Calculated properties

crystal, case, functional, remark, result
hydrolysis of the Si–Br bond in Si(SiH3)3–Br (a cluster model of halogen-etched silicon) in aqueous solution, "4 further explicit waters, in pure water, associative path", r2SCAN-D4/SMD//B3LYP-D4, "this method missed its lab check; no saddle was found, so a constrained structure stands in for it", "Gibbs energy of the first transition state relative to the separated reactants (Si-O forms, 25 °C) 37.9 kJ/mol"
gaseous WSF3, name: trifluorosulfidotungsten, G0W0@ωB97X-D3(BJ)//ωB97X-D3(BJ), not checked against measurements, "binding energy of occupied level 1 (counted from the highest, with levels of like energy grouped) 8.8 eV; binding energy of occupied level 2 (counted from the highest, with levels of like energy grouped) 11.2 eV; binding energy of occupied level 3 (counted from the highest, with levels of like energy grouped) 11.2 eV; binding energy of occupied level 4 (counted from the highest, with levels of like energy grouped) 11.6 eV; binding energy of occupied level 5 (counted from the highest, with levels of like energy grouped) 12.5 eV; binding energy of occupied level 6 (counted from the highest, with levels of like energy grouped) 15.4 eV"